Calculated properties

At the r2SCAN meta-GGA level, an O atom (bonded to 2 In and 2 Ga; 3.10 Å from the defect) at interstitial H (charge -1; as a hydroxyl; nearest metals Ga at 2.4 Å, Ga at 2.4 Å, Ga at 2.5 Å, In at 2.6 Å and Ga at 3.1 Å) in amorphous In-Ga oxide (In:Ga = 1:2) (remark: not checked against measurements; a learned potential made the glass; metals trap two of the electrons, and in HSE06 such forms are almost never as stable as charge +1; includes a lasting rearrangement of the glass; without the cell's charged background, about 0.2 eV higher per unit of positive charge; with the core hole its sign may differ) shows an O 1s XPS binding energy shift (initial-state approximation) referenced to the mean of all O sites in the defect-free film of 0.17 eV and a defect-induced initial-state shift in the O 1s binding energy of the same atom of -0.17 eV. According to r2SCAN meta-GGA, an O atom (of a hydroxyl; neighbours Ga at 1.91 Å (which has 5 O), Zn at 2.00 Å (4 O), Zn at 2.10 Å (5 O); H at 1.102 Å; 1.1 Å from the defect) at interstitial H (charge -1; as a hydroxyl; nearest metals Ga at 2.3 Å, Zn at 2.4 Å, In at 2.7 Å, Zn at 2.8 Å and In at 2.9 Å) in non-crystalline In–Ga–Zn oxide with [In]:[Ga]:[Zn] = 5:1:3 (remark: not checked against measurements; a learned potential made the glass; it may ionize in a larger cell; metals trap two of the electrons, and in HSE06 such forms are almost never as stable as charge +1; includes a lasting rearrangement of the glass; without the cell's charged background, about 0.2 eV higher per unit of positive charge; with the core hole its sign may differ) has an O 1s XPS binding energy shift (initial-state approximation) referenced to the mean of all O sites in the defect-free film of 0.30 eV and a defect-induced initial-state shift in the O 1s binding energy of the same atom of 0.50 eV. At the r2SCAN meta-GGA level, an O atom (bonded to 1 In, 1 Ga and 1 Zn; 3.77 Å from the defect) at an O vacancy holding one H (charge -1; as H on metal; the missing O was bonded to 2 In and 2 Zn; nearest metals Zn at 2.0 Å, In at 2.0 Å, Zn at 2.2 Å, In at 2.4 Å and Zn at 3.1 Å) in non-crystalline In–Ga–Zn oxide with [In]:[Ga]:[Zn] = 5:1:6 (remark: not checked against measurements; a learned potential made the glass; it may ionize in a larger cell; metals trap two of the electrons, and in HSE06 such forms are almost never as stable as charge +1; without the cell's charged background, about 0.2 eV higher per unit of positive charge; with the core hole its sign may differ) shows an O 1s XPS binding energy shift (initial-state approximation) referenced to the mean of all O sites in the defect-free film of -0.24 eV and a defect-induced initial-state shift in the O 1s binding energy of the same atom of 0.04 eV. At the r2SCAN meta-GGA level, an O atom (bonded to 1 In and 3 Zn; 2.64 Å from the defect) at two interstitial H from a split H2 (charge 0; as one H on metal and a hydroxyl; the metals nearest to either H are Zn at 1.6 Å, Zn at 2.4 Å, Zn at 2.4 Å, Zn at 2.5 Å and In at 2.6 Å) in amorphous In-Zn mixed oxide with a molar In-to-Zn ratio of 1:2 (remark: not checked against measurements; a learned potential made the glass; with the core hole its sign may differ) shows an O 1s XPS binding energy shift (initial-state approximation) referenced to the mean of all O sites in the defect-free film of 0.10 eV and a defect-induced initial-state shift in the O 1s binding energy of the same atom of 0.07 eV. At the r2SCAN meta-GGA level, an O atom (bonded to 1 In and 2 Ga; 3.66 Å from the defect) at an O vacancy with one H 3.7 Å away (charge -1; as H on metal; the missing O was bonded to 1 In, 1 Ga and 1 Zn; the metals nearest to the vacant site are In at 2.2 Å, In at 2.6 Å, Ga at 3.3 Å, Zn at 3.6 Å and Ga at 3.8 Å) in amorphous In-Ga-Zn oxide (In:Ga:Zn = 2:1:1) (remark: not checked against measurements; a learned potential made the glass; it may ionize in a larger cell; metals trap two of the electrons, and in HSE06 such forms are almost never as stable as charge +1; includes a lasting rearrangement of the glass; without the cell's charged background, about 0.2 eV higher per unit of positive charge; with the core hole its sign may differ) shows an O 1s XPS binding energy shift (initial-state approximation) referenced to the mean of all O sites in the defect-free film of -0.17 eV and a defect-induced initial-state shift in the O 1s binding energy of the same atom of -0.03 eV. According to r2SCAN meta-GGA, an O atom (bonded to 3 In and 1 Ga; to 2 In and 1 Ga without the defect; 3.21 Å from the defect) at an O vacancy (charge 0; the missing O was bonded to 2 In and 1 Ga; nearest metals Ga at 1.7 Å, In at 1.9 Å, In at 2.4 Å, In at 3.0 Å and Ga at 3.1 Å) in amorphous In-Ga mixed oxide with a molar In-to-Ga ratio of 2:1 (remark: not checked against measurements; a learned potential made the glass; with the core hole its sign may differ) has an O 1s XPS binding energy shift (initial-state approximation) referenced to the mean of all O sites in the defect-free film of -0.39 eV and a defect-induced initial-state shift in the O 1s binding energy of the same atom of 0.03 eV. According to r2SCAN meta-GGA, an O atom (bonded to 1 In, 1 Ga and 1 Zn; 3.35 Å from the defect) at interstitial H (charge -1; as H on metal; nearest metals Ga at 1.8 Å, In at 1.9 Å, Ga at 3.1 Å, Ga at 3.3 Å and Ga at 3.3 Å) in amorphous In-Ga-Zn oxide (In:Ga:Zn = 1:3:2) (remark: not checked against measurements; a learned potential made the glass; usually not the lowest form at this charge; includes a lasting rearrangement of the glass; without the cell's charged background, about 0.2 eV higher per unit of positive charge; with the core hole its sign may differ) has an O 1s XPS binding energy shift (initial-state approximation) referenced to the mean of all O sites in the defect-free film of -0.17 eV and a defect-induced initial-state shift in the O 1s binding energy of the same atom of 0.07 eV. At the r2SCAN meta-GGA level, an O atom (bonded to 2 Ga and 1 Zn; 3.45 Å from the defect) at interstitial H (charge +1; as a hydroxyl; nearest metals Ga at 2.6 Å, In at 2.7 Å, In at 2.7 Å, Zn at 3.2 Å and Ga at 3.2 Å) in non-crystalline In–Ga–Zn oxide with [In]:[Ga]:[Zn] = 2:3:1 (remark: not checked against measurements; a learned potential made the glass; includes a lasting rearrangement of the glass; without the cell's charged background, about 0.2 eV higher per unit of positive charge; with the core hole its sign may differ) shows an O 1s XPS binding energy shift (initial-state approximation) referenced to the mean of all O sites in the defect-free film of 0.59 eV and a defect-induced initial-state shift in the O 1s binding energy of the same atom of 0.06 eV. At the r2SCAN meta-GGA level, an O atom (bonded to 1 Ga and 2 Zn; 3.50 Å from the defect) at an O vacancy (charge 0; the missing O was bonded to 1 Ga and 3 Zn; nearest metals Zn at 1.7 Å, Zn at 1.8 Å, Zn at 1.9 Å, Ga at 3.0 Å and Zn at 3.2 Å) in amorphous Ga-Zn mixed oxide with a molar Ga-to-Zn ratio of 1:2 (remark: not checked against measurements; a learned potential made the glass; includes a lasting rearrangement of the glass; with the core hole its sign may differ) shows an O 1s XPS binding energy shift (initial-state approximation) referenced to the mean of all O sites in the defect-free film of -0.91 eV and a defect-induced initial-state shift in the O 1s binding energy of the same atom of -0.34 eV. At the r2SCAN meta-GGA level, an O atom (bonded to 2 Ga and 2 Zn; to 1 Ga and 2 Zn without the defect; 2.84 Å from the defect) at an O vacancy holding one H (charge +1; as H on metal; the missing O was bonded to 3 Ga; nearest metals Ga at 1.9 Å, Ga at 2.4 Å, Ga at 2.8 Å, Zn at 2.9 Å and Zn at 3.4 Å) in amorphous Ga-Zn oxide (Ga:Zn = 1:1) (remark: not checked against measurements; a learned potential made the glass; without the cell's charged background, about 0.2 eV higher per unit of positive charge; with the core hole its sign may differ) shows an O 1s XPS binding energy shift (initial-state approximation) referenced to the mean of all O sites in the defect-free film of -0.19 eV and a defect-induced initial-state shift in the O 1s binding energy of the same atom of 0.12 eV. At the r2SCAN meta-GGA level, an O atom (bonded to 1 In and 2 Ga; 2.75 Å from the defect) at interstitial H (charge +1; as a hydroxyl; nearest metals Ga at 2.5 Å, In at 2.6 Å, Ga at 2.6 Å, Ga at 2.7 Å and In at 2.8 Å) in amorphous In-Ga mixed oxide with a molar In-to-Ga ratio of 1:1 (remark: not checked against measurements; a learned potential made the glass; includes a lasting rearrangement of the glass; without the cell's charged background, about 0.2 eV higher per unit of positive charge; with the core hole its sign may differ) shows an O 1s XPS binding energy shift (initial-state approximation) referenced to the mean of all O sites in the defect-free film of 0.15 eV and a defect-induced initial-state shift in the O 1s binding energy of the same atom of 0.21 eV. According to r2SCAN meta-GGA, an O atom (bonded to 1 Ga and 2 Zn; 3.96 Å from the defect) at an O vacancy holding one H (charge +1; as H on metal; the missing O was bonded to 3 Ga; nearest metals Ga at 1.7 Å, Ga at 2.7 Å, Ga at 2.8 Å, Ga at 3.1 Å and Ga at 3.4 Å) in amorphous Ga-Zn mixed oxide with a molar Ga-to-Zn ratio of 5:1 (remark: not checked against measurements; a learned potential made the glass; without the cell's charged background, about 0.2 eV higher per unit of positive charge; with the core hole its sign may differ) has an O 1s XPS binding energy shift (initial-state approximation) referenced to the mean of all O sites in the defect-free film of -0.34 eV and a defect-induced initial-state shift in the O 1s binding energy of the same atom of -0.06 eV. At the r2SCAN meta-GGA level, an O atom (bonded to 3 In; 3.34 Å from the defect) at an O vacancy with one H 3.3 Å away (charge -1; as H on metal; the missing O was bonded to 3 In and 1 Zn; the metals nearest to the vacant site are In at 1.8 Å, In at 1.9 Å, In at 2.0 Å, In at 3.4 Å and In at 3.5 Å) in amorphous In-Zn oxide (In:Zn = 2:1) (remark: not checked against measurements; a learned potential made the glass; metals trap two of the electrons, and in HSE06 such forms are almost never as stable as charge +1; without the cell's charged background, about 0.2 eV higher per unit of positive charge; with the core hole its sign may differ) shows an O 1s XPS binding energy shift (initial-state approximation) referenced to the mean of all O sites in the defect-free film of -0.72 eV and a defect-induced initial-state shift in the O 1s binding energy of the same atom of -0.20 eV. According to r2SCAN meta-GGA, an O atom (bonded to 2 In and 1 Ga; 3.98 Å from the defect) at an O vacancy holding one H (charge +1; as H on metal; the missing O was bonded to 1 In, 2 Ga and 1 Zn; nearest metals Ga at 1.9 Å, In at 2.4 Å, Zn at 2.5 Å, Ga at 2.6 Å and Ga at 3.5 Å) in non-crystalline In–Ga–Zn oxide with [In]:[Ga]:[Zn] = 3:2:1 (remark: not checked against measurements; a learned potential made the glass; without the cell's charged background, about 0.2 eV higher per unit of positive charge; with the core hole its sign may differ) has an O 1s XPS binding energy shift (initial-state approximation) referenced to the mean of all O sites in the defect-free film of 0.26 eV and a defect-induced initial-state shift in the O 1s binding energy of the same atom of -0.01 eV. At the r2SCAN meta-GGA level, an O atom (bonded to 3 Ga; 3.08 Å from the defect) at an O vacancy (charge +2; the missing O was bonded to 2 Ga and 1 Zn; nearest metals Zn at 1.8 Å, Ga at 2.1 Å, Ga at 2.6 Å, Zn at 3.0 Å and Ga at 3.3 Å) in amorphous Ga-Zn mixed oxide with a molar Ga-to-Zn ratio of 2:1 (remark: not checked against measurements; a learned potential made the glass; without the cell's charged background, about 0.2 eV higher per unit of positive charge; with the core hole its sign may differ) shows an O 1s XPS binding energy shift (initial-state approximation) referenced to the mean of all O sites in the defect-free film of 0.26 eV and a defect-induced initial-state shift in the O 1s binding energy of the same atom of -0.06 eV. At the r2SCAN meta-GGA level, an O atom (bonded to 2 In and 1 Ga; 3.16 Å from the defect) at interstitial H (charge -1; as H on metal; nearest metals In at 1.8 Å, In at 2.3 Å, Ga at 2.4 Å, Ga at 2.6 Å and Ga at 2.9 Å) in amorphous In-Ga mixed oxide with a molar In-to-Ga ratio of 3:1 (remark: not checked against measurements; a learned potential made the glass; it may ionize in a larger cell; usually not the lowest form at this charge; without the cell's charged background, about 0.2 eV higher per unit of positive charge; with the core hole its sign may differ) shows an O 1s XPS binding energy shift (initial-state approximation) referenced to the mean of all O sites in the defect-free film of -0.33 eV and a defect-induced initial-state shift in the O 1s binding energy of the same atom of -0.02 eV. At the r2SCAN meta-GGA level, an O atom (bonded to 2 In and 1 Ga; 3.21 Å from the defect) at an O vacancy with one H 4.2 Å away (charge -1; as H on metal; the missing O was bonded to 2 In and 1 Zn; the metals nearest to the vacant site are In at 1.6 Å, In at 1.8 Å, Zn at 2.2 Å, Zn at 2.6 Å and In at 3.4 Å) in amorphous InGaZnO4 of low density (5.24 g/cm³) (remark: not checked against measurements; a learned potential made the glass; metals trap two of the electrons, and in HSE06 such forms are almost never as stable as charge +1; without the cell's charged background, about 0.2 eV higher per unit of positive charge; with the core hole its sign may differ) shows an O 1s XPS binding energy shift (initial-state approximation) referenced to the mean of all O sites in the defect-free film of 0.11 eV and a defect-induced initial-state shift in the O 1s binding energy of the same atom of -0.06 eV. According to r2SCAN meta-GGA, an O atom (bonded to 1 In, 1 Ga and 2 Zn; 3.19 Å from the defect) at an O vacancy holding one H (charge +1; as H on metal; the missing O was bonded to 2 In, 1 Ga and 1 Zn; nearest metals Ga at 1.7 Å, In at 2.2 Å, In at 2.5 Å, Zn at 2.5 Å and Ga at 3.2 Å) in non-crystalline In–Ga–Zn oxide with [In]:[Ga]:[Zn] = 2:1:3 (remark: not checked against measurements; a learned potential made the glass; without the cell's charged background, about 0.2 eV higher per unit of positive charge; with the core hole its sign may differ) has an O 1s XPS binding energy shift (initial-state approximation) referenced to the mean of all O sites in the defect-free film of 0.28 eV and a defect-induced initial-state shift in the O 1s binding energy of the same atom of 0.11 eV. At the r2SCAN meta-GGA level, an O atom (bonded to 1 In and 3 Zn; 3.23 Å from the defect) at an O vacancy (charge 0; the missing O was bonded to 2 In and 1 Zn; nearest metals In at 2.0 Å, In at 2.1 Å, Zn at 2.6 Å, Zn at 2.8 Å and Zn at 3.4 Å) in amorphous In-Zn oxide (In:Zn = 1:3) (remark: not checked against measurements; a learned potential made the glass; it may ionize in a larger cell; with the core hole its sign may differ) shows an O 1s XPS binding energy shift (initial-state approximation) referenced to the mean of all O sites in the defect-free film of 0.12 eV and a defect-induced initial-state shift in the O 1s binding energy of the same atom of -0.08 eV. According to r2SCAN meta-GGA, an O atom (bonded to 1 Ga and 3 Zn; 2.93 Å from the defect) at an O vacancy holding one H (charge +1; as H on metal; the missing O was bonded to 1 Ga and 3 Zn; nearest metals Zn at 1.8 Å, Zn at 1.8 Å, Zn at 2.2 Å, Ga at 2.7 Å and Zn at 3.3 Å) in non-crystalline In–Ga–Zn oxide with [In]:[Ga]:[Zn] = 1:1:2 (remark: not checked against measurements; a learned potential made the glass; without the cell's charged background, about 0.2 eV higher per unit of positive charge; with the core hole its sign may differ) has an O 1s XPS binding energy shift (initial-state approximation) referenced to the mean of all O sites in the defect-free film of 0.55 eV and a defect-induced initial-state shift in the O 1s binding energy of the same atom of 0.01 eV. According to r2SCAN meta-GGA, an O atom (bonded to 3 Ga; 3.50 Å from the defect) at an O vacancy (charge +2; the missing O was bonded to 3 Ga; nearest metals Ga at 1.8 Å, Ga at 2.5 Å, Ga at 2.5 Å, Ga at 2.5 Å and Ga at 3.1 Å) in amorphous Ga2O3 (remark: not checked against measurements; a learned potential made the glass; includes a lasting rearrangement of the glass; without the cell's charged background, about 0.2 eV higher per unit of positive charge; with the core hole its sign may differ) has an O 1s XPS binding energy shift (initial-state approximation) referenced to the mean of all O sites in the defect-free film of 0.22 eV and a defect-induced initial-state shift in the O 1s binding energy of the same atom of 0.10 eV. At the r2SCAN meta-GGA level, an O atom (bonded to 2 In and 1 Zn; to 3 In and 1 Zn without the defect; 3.34 Å from the defect) at interstitial H (charge -1; as a hydroxyl; nearest metals Zn at 2.3 Å, Zn at 2.5 Å, In at 2.8 Å, Zn at 3.3 Å and In at 3.3 Å) in amorphous In-Zn oxide (In:Zn = 1:1) (remark: not checked against measurements; a learned potential made the glass; it may ionize in a larger cell; metals trap two of the electrons, and in HSE06 such forms are almost never as stable as charge +1; without the cell's charged background, about 0.2 eV higher per unit of positive charge; with the core hole its sign may differ) shows an O 1s XPS binding energy shift (initial-state approximation) referenced to the mean of all O sites in the defect-free film of -0.13 eV and a defect-induced initial-state shift in the O 1s binding energy of the same atom of -0.59 eV. At the r2SCAN meta-GGA level, an O atom (bonded to 2 Ga and 1 Zn; 3.06 Å from the defect) at an O vacancy (charge +2; the missing O was bonded to 1 In, 1 Ga and 1 Zn; nearest metals Zn at 2.2 Å, In at 2.4 Å, Ga at 2.7 Å, Ga at 3.2 Å and Ga at 3.8 Å) in amorphous In-Ga-Zn oxide (In:Ga:Zn = 1:4:1) (remark: not checked against measurements; a learned potential made the glass; without the cell's charged background, about 0.2 eV higher per unit of positive charge; with the core hole its sign may differ) shows an O 1s XPS binding energy shift (initial-state approximation) referenced to the mean of all O sites in the defect-free film of -0.06 eV and a defect-induced initial-state shift in the O 1s binding energy of the same atom of 0.24 eV. According to r2SCAN meta-GGA, an O atom (bonded to 3 In and 1 Ga; 3.13 Å from the defect) at an O vacancy holding one H (charge -1; as H on metal; the missing O was bonded to 2 In and 2 Zn; nearest metals Zn at 1.7 Å, Zn at 1.9 Å, In at 2.4 Å, Zn at 2.5 Å and Ga at 3.2 Å) in non-crystalline In–Ga–Zn oxide with [In]:[Ga]:[Zn] = 3:1:1 (remark: not checked against measurements; a learned potential made the glass; it may ionize in a larger cell; metals trap two of the electrons, and in HSE06 such forms are almost never as stable as charge +1; includes a lasting rearrangement of the glass; without the cell's charged background, about 0.2 eV higher per unit of positive charge; with the core hole its sign may differ) has an O 1s XPS binding energy shift (initial-state approximation) referenced to the mean of all O sites in the defect-free film of 0.38 eV and a defect-induced initial-state shift in the O 1s binding energy of the same atom of -0.31 eV.